Computed values

Within PBE, Mo substituting for V in CaV2O6 (C2/m) (25% Mo) is found to have a lattice parameter along the a axis of 10.98 Å, a b-axis length of 3.736 Å, a cell length c of 7.213 Å, an average bond length at the dopant site (5 nearest neighbors) of 1.884 Å and a relative change in volume per atom of 2.900 %.
Fe substituting for Au in Au (Fm-3m) (1 in 27) was studied in PBEsol, where its lattice parameter along the a axis equals 4.069 Å, its average bond length at the dopant site (12 nearest neighbors) equals 2.837 Å and its relative change in volume per atom equals -0.818 %.